Simulation summary

We ran G0W0@ωB97X-D3(BJ)//ωB97X-D3(BJ) on gaseous FeCl (name: iron monochloride) (remark: not checked against measurements; a ground state's spin is unsure) and found that its negative of the energy of occupied level 7 relative to vacuum, counted from the highest, degenerate levels grouped is 13.4 eV, its negative of the energy of occupied level 8 relative to vacuum, counted from the highest, degenerate levels grouped is 14.4 eV, its negative of the energy of occupied level 9 relative to vacuum, counted from the highest, degenerate levels grouped is 15.1 eV, its negative of the energy of occupied level 10 relative to vacuum, counted from the highest, degenerate levels grouped is 15.4 eV and its negative of the energy of occupied level 11 relative to vacuum, counted from the highest, degenerate levels grouped is 24.0 eV.

We ran PBEsol on r²SCAN+rVV10 geometries on a parallel-plate capacitor of wurtzite-type Zn0.67Mg0.33O(0001) with both Cu(111) plates grounded (monodomain ferroelectric 8 cation layers thick, fcc Cu strained to be commensurate with it, less abundant cation ordered into zigzag chains, sharp interfaces) (remark: the same calculation in r2SCAN+rVV10 missed its lab check; a band edge is near the Fermi level in r2SCAN+rVV10, so carriers may spill into the film; includes any change in the interface's bonding) and found that its n-type Schottky barrier for P away from the electrode relative to P toward it is -0.29 eV.